First-principles data

DFT (PBEsol) predicts that the (110) Al1 Mn1 Pt2 surface [P4/mmm, No. 123] (4.0 Å thick film) (remark: not the ground state) has a mean nearest-neighbour distance of 2.605 Å, a slab thickness d between the centres of the outermost atoms of 2.351 Å and a minimum interatomic distance of 2.563 Å.

r2SCAN meta-GGA gives Al4 Ge1 O10 Ti1 [Amm2, No. 38] a lattice parameter along the a axis of 9.561 Å, a cell parameter along the b axis of 3.581 Å and a lattice parameter c of 9.345 Å.

r2SCAN meta-GGA gives aluminum-site tin (site 4 of 4) in Al5 Mn1 [P2₁/m, No. 11] (substitution level 1/30) a ΔE_sub of 0.54 eV.

r2SCAN meta-GGA gives the neutral antimony vacancy (next to 1 Al and 3 Ga) in Al1 Ga3 P2 Sb2 [Pm, No. 6] (32-site supercell) an average outward relaxation of the first-neighbor shell around the defect of -0.253 Å and a maximum change in position of a host atom of 0.650 Å.

optB88-vdW gives the (100) As2 Ba1 Ir2 surface [I4/mmm, No. 139] (8.1 Å thick film) (remark: doubtful: it includes the strain energy of another functional's geometry) a surface energy γ of 1.07 J/m².

vdW-DF2 predicts that a neutral Cd vacancy (site 1 of 4) in Cd4Zn2S5Te [Cm] (24-atom cell) (remark: doubtful: the moment doesn't fit the electron count, so bands are partly filled on this k-mesh) has a total spin magnetic moment of the cell of 0.890 μ_B and a largest on-site spin moment of 0.155 μ_B.

HISS predicts that the (11-20) Pd7 Pt2 surface [P-31m, No. 162] (4.8 Å thick film) has a vacuum work function of 5.44 eV.

r2SCAN meta-GGA predicts that Si substituting for Ga in TaPt9Ga2 [P4/mmm] (1 in 8) has a mean density of states in a window of roughly ±0.4 eV centred on E_F of 0.382 states/eV per atom.

DFT (PBEsol) predicts that Ta substituting for Sr in SrWO4 [C2/c] (1 in 4) has a lattice parameter along the a axis of 7.245 Å, a cell parameter along the b axis of 10.92 Å, a lattice parameter c of 5.110 Å, a mean dopant-site bond length (CN = 8) of 2.108 Å and a ΔV/V (per-atom volumes) of -13.96 %.

r2SCAN meta-GGA predicts that Pb2CdSe2Te [P-3m1] (remark: doubtful) has a m_e* of 0.22 m_0.

DFT (PBEsol) gives the (11-20) surface of Ca4N2BrI [R-3m] (3.7 Å film) a valence band maximum below the vacuum level of 3.17 eV.

r2SCAN meta-GGA predicts that K2NaCrF6 [Fm-3m] has a lattice parameter along the a axis of 8.234 Å. When it is measured, a = 8.266 Å (elpasolite, X-ray diffraction).

DFT (PBEsol) predicts that a neutral Ag vacancy (site 1 of 2) in Y4AuAg3 [P4/mmm] (32-atom cell, from the pure elements) has a formation energy of 1.47 eV.

DFT (PBEsol) predicts that NbW8 [I4/mmm] has a mean atomic volume of 15.9 Å³/atom.

r2SCAN meta-GGA predicts that Ca1 Rh4 Sn2 Y1 [P-6m2, No. 187] has a mean atomic volume of 19.7 Å³/atom.

HISS predicts that the (100) surface of Ga2BN2P [Imm2] (9.6 Å film) has a calculated minimum direct energy gap of 3.131 eV.

DD-RSH-CAM predicts that As2 Li9 Sb1 [Immm, No. 71] has a calculated band gap of 1.66 eV.

DFT (PBEsol) predicts that Co2Si-type Pd₂Sn has a mean density of states in a window of roughly ±0.4 eV centred on E_F of 0.354 states/eV per atom.

r2SCAN meta-GGA gives nickel-site copper in Ni1 Zr3 [Cmcm, No. 63] (substitution level 1/6) a mean density of states in a window of roughly ±0.4 eV centred on E_F of 1.047 states/eV per atom.

vdW-DF-cx predicts that a neutral fluorine interstitial in Al2 As2 In3 N3 [Cm, No. 8] (30-atom supercell, elemental reference states) (remark: doubtful: it includes the strain energy of another functional's geometry) has a formation energy of -2.89 eV.

r²SCAN+SOC predicts that the (010) Al1 La1 Zn1 surface [Pnma, No. 62] (9.3 Å thick film) has a mean density of states in a window of roughly ±0.2 eV centred on E_F of 0.536 states/eV per atom.

HSE06 hybrid DFT predicts that Hf2 N2 O1 [P2₁/m, No. 11] has a calculated largest spacing between adjacent energy levels near the Fermi level of 2.290 eV and a calculated energy gap between occupied and unoccupied states of 2.290 eV.

r2SCAN meta-GGA gives Ta substituting for Ti in Ti2Co3Al [Cmmm] (1 in 8) a ΔE_sub of 0.57 eV.

TASK predicts that Cd5ZnS3Te3 [Cm] has a calculated largest spacing between adjacent energy levels near the Fermi level of 1.980 eV and a calculated energy gap between occupied and unoccupied states of 1.980 eV.

DFT-LDA predicts that a neutral H interstitial in K2Sb2SeTe3 [P1] (32-atom cell, from the pure elements) (remark: doubtful: it includes the strain energy of another functional's geometry) has a formation energy of 0.76 eV.

TPSS gives titanium-site lanthanum in L12 TiIr₃ (substitution level 1/8) a mean density of states in a window of roughly ±0.4 eV centred on E_F of 0.770 states/eV per atom.

HSE06 hybrid DFT predicts that the (110) Cu1 Pt1 surface [Pmc2₁, No. 26] (11.4 Å thick film) has a calculated band gap of 0.00 eV.

HSE06 hybrid DFT predicts that nitrogen-site oxygen (site 3 of 3) in Cr1 N5 Ti4 [R-3m, No. 166] (doped with 20% oxygen) has a mean density of states in a window of roughly ±0.4 eV centred on E_F of 0.262 states/eV per atom, a DOS spin polarization near E_F of 0.25 %, a total spin magnetic moment of the cell of 3.088 μ_B and a largest on-site spin moment of 2.590 μ_B.

PET-OMat-S (machine-learned potential) gives the (010) Mn6 Si1 V5 surface [Cmmm, No. 65] (18.0 Å thick film) a surface energy γ of 3.01 J/m².

r2SCAN meta-GGA predicts that a neutral Sb vacancy (next to 2 B) in InB4Sb5 [Cm] (30-atom cell, from the pure elements) has a formation energy of 0.76 eV.

PBEsol+D3(BJ) predicts that a free-standing 2D crystal of Ge1 I2 La2 [R-3m, No. 166] (thickness of 3 layers) has an energy of cleavage of 0.51 J/m².

HSE06+D3 gives a free-standing 2D crystal of S2 Se1 Te1 W2 [Cm, No. 8] (1L nanosheet) a calculated band gap of 2.03 eV.